Simulation summary

Within HSE06, substitutional Cl at the O site in amorphous In2O3 (mean over 4 sites with 4 In around the defect's anion, Fermi level at the conduction band minimum, against ½Cl2 and ½O2) (remark: a learned potential made the glass; not checked against measurements; some sites trap no further electrons) is found to have an E_form, charge state +1 of 1.41 eV.

The etch step COF2(g) → COF (on 1 Ga and 1 O) + F (on 2 Zn) (COF2 breaking its C-F bond) on clean a-InGaZnO4 surface (1.16 nm² cell) was studied in HSE06-D3(BJ)//r2SCAN+rVV10 (remark: not checked against measurements; a higher saddle may lie on the way; one patch of a glass that a learned potential made; the path starts from an adduct; the saddle covers only a later part of the step; the saddle covers only part of the step), where its backward barrier equals 0.71 eV.